Calculated properties

* bare Ru(0001), (1,3-cyclohexadiene)(p-cymene)ruthenium adsorbed on a full inhibitor layer of acetylacetone (enol) (bound by Hacac → C5H7O2* + ½ H2; 2.5 per nm²), less one molecule per cell,, 1.57 nm² cell, gas at 10 Pa: transition-state theory on r2SCAN+rVV10 (remark: not checked against measurements; with estimated vibrations) log10 of the equilibrium fractional coverage by the intact molecule, ignoring reactions (250 °C) -5.8
* low-cristobalite SiO2(101) carrying 4.9 single (non-geminal) silanols per nm², bis(ethylcyclopentadienyl)ruthenium adsorbed on a full inhibitor layer of (dimethylamino)trimethylsilane (bound by SiMe3(NMe2) + H* → SiC3H9* + C2H7N; 2.5 per nm²), less one molecule per cell,, 1.63 nm² cell, gas at 10 Pa: transition-state theory on ωB97M-V//r2SCAN+rVV10 (remark: not checked against measurements; with estimated vibrations) log10 of the equilibrium fractional coverage by the intact molecule, ignoring reactions (250 °C) -6.2
* amorphous HfO2 film surface with an areal OH density of 6.7/nm², tetrakis(dimethylamido)hafnium adsorbed on a full inhibitor layer of ethanol (bound by EtOH + OH* → C2H5O* + H2O; 5.9 per nm²), 1.19 nm² cell, gas at 10 Pa: transition-state theory on rev-vdW-DF2//r2SCAN+rVV10 (remark: not checked against measurements; one patch of a glass that a learned potential made; with estimated vibrations) log10 of the equilibrium fractional coverage by the intact molecule, ignoring reactions (250 °C) -9.5
* clean (110) facet of Mo, tricarbonyl(cycloheptatriene)molybdenum adsorbed on a full inhibitor layer of butanethiol (bound by BuSH → C4H9S* + ½ H2; 5.9 per nm²), less one molecule per cell,, 1.54 nm² cell, gas at 10 Pa: transition-state theory on optB88-vdW//r2SCAN+rVV10 (remark: not checked against measurements; with estimated vibrations) log10 of the equilibrium fractional coverage by the intact molecule, ignoring reactions (250 °C) -6.1
* amorphous Si3N4 with 4.3 NH2 and 4.3 NH per nm², Hf(NO3)4 adsorbed on a full inhibitor layer of acetylacetone (enol) (bound by Hacac + NH2* → C5H7O2* + NH3; 3.4 per nm²), 1.16 nm² cell, gas at 10 Pa: transition-state theory on r2SCAN+rVV10 (remark: not checked against measurements; one patch of a glass that a learned potential made; the slab has a lower form; with estimated vibrations) log10 of the equilibrium fractional coverage by the intact molecule, ignoring reactions (250 °C) -1.3
* clean (110) facet of W, tricarbonyl(trimethylenemethane)ruthenium adsorbed on a full inhibitor layer of acetic acid (bound by AcOH → C2H3O2* + ½ H2; 7.4 per nm²), less one molecule per cell,, 1.48 nm² cell, gas at 10 Pa: transition-state theory on r2SCAN+rVV10 (remark: not checked against measurements; with estimated vibrations) log10 of the equilibrium fractional coverage by the intact molecule, ignoring reactions (250 °C) -11.2
* amorphous Al2O3 film surface with an areal OH density of 7.2/nm², MoF6 adsorbed on a full inhibitor layer of (dimethylamino)trimethylsilane (bound by SiMe3(NMe2) + H* → SiC3H9* + C2H7N; 2.7 per nm²), 1.11 nm² cell, gas at 10 Pa: transition-state theory on rev-vdW-DF2//r2SCAN+rVV10 (remark: not checked against measurements; one patch of a glass that a learned potential made; the slab has a lower form; with estimated vibrations) log10 of the equilibrium fractional coverage by the intact molecule, ignoring reactions (400 °C) -9.6
* clean (111) facet of Cu, tricarbonyl(trimethylenemethane)ruthenium adsorbed on a full inhibitor layer of pivalic acid (bound by tBuCOOH → C5H9O2* + ½ H2; 3.4 per nm²), 1.48 nm² cell, gas at 10 Pa: transition-state theory on optB88-vdW//r2SCAN+rVV10 (remark: not checked against measurements; with estimated vibrations) log10 of the equilibrium fractional coverage by the intact molecule, ignoring reactions (250 °C) -8.7
* amorphous TiO2 film surface with an areal OH density of 4.1/nm², MoO2Cl2 adsorbed on a full inhibitor layer of butanethiol (bound by BuSH + OH* → C4H9S* + H2O; 2.7 per nm²), less one molecule per cell,, 1.46 nm² cell, gas at 10 Pa: transition-state theory on rev-vdW-DF2//r2SCAN+rVV10 (remark: not checked against measurements; one patch of a glass that a learned potential made; with estimated vibrations) log10 of the equilibrium fractional coverage by the intact molecule, ignoring reactions (400 °C) -4.4
* clean (100)-oriented TiN surface, diethyl disulfide adsorbed, 1.16 nm² cell, gas at 10 Pa: transition-state theory on rev-vdW-DF2//r2SCAN+rVV10 (remark: not checked against measurements) log10 of the equilibrium fractional coverage by the intact molecule, ignoring reactions (250 °C) -4.8